DFT results

| compound | symmetry | theory | theoretical bandgap energy [eV] |
|---|---|---|---|
| CaHf4O9 | C2/m, #12 | HSE06 hybrid DFT | 3.36 |
| K3SbO4 | P2/c, #13 | r²SCAN+rVV10 | 2.72 |
| BiAl(BO3)2 | C2, #5 | HSE06 hybrid DFT | 5.55 |
| Cu3In2GaSe6 | C2 | r2SCAN meta-GGA | 0.18 |